compound & system & functional & remark & result \\
\hline
sapphire (Al$_2$O$_3$) & Cd on the Al site (CdAl), charge 0, spin 1/2, about C1 symmetry, nucleus: Al with 6 O at 1.84 to 1.97 Å, 1.89 Å from the atom with the most spin & r2SCAN on HSE06 geometries & - & ²⁷Al nuclear quadrupole coupling constant (NQCC) -2.56 MHz; spin-up minus spin-down electron count in the atom's Voronoi cell -0.003 electrons \\
wurtzite CdSe (P63mc) with I on 6.25% of the Se sites (1.1×10²¹ cm⁻³) & periodic array of neutral dopants, at the undoped r2SCAN+rVV10 lattice, no spin-orbit coupling & TASK on r2SCAN geometries & not checked against measurements & electron–dopant scattering potential (rms matrix element × cell volume) for states 0.45 Å⁻¹ apart and 0.98 eV from the band edge 36 eV Å³ \\
Na/Al co-substituted wurtzite ZnO with cation-site fractions of 25% Na and 25% Al & no applied stress, one SQS realization with cell contents Zn$_{24}$Na$_{12}$Al$_{12}$O$_{48}$ & r2SCAN+rVV10 & - & mean Born effective charge of zinc at right angles to the c axis 1.98 e; average Born effective charge of Zn along the c axis 2.05 e; mean Born effective charge of sodium at right angles to the c axis 1.00 e; average Born effective charge of Na along the c axis 1.04 e; mean Born effective charge of aluminum at right angles to the c axis 2.60 e; average Born effective charge of Al along the c axis 2.64 e \\
otherwise H-covered 3C-SiC(001)-2×1 & reaction BH3(g) → BH2* + H* (dissociative adsorption) at the two atoms of one dimer (bare Si and bare Si), 1.52 nm² cell & rev-vdW-DF2//r2SCAN+rVV10 & r2SCAN+rVV10 missed its lab check on barriers & barrier height referenced to the adsorbed state 0.21 eV; relative energy of the transition state (zero = separated reactants) -1.49 eV; energy barrier of the reverse step 1.81 eV \\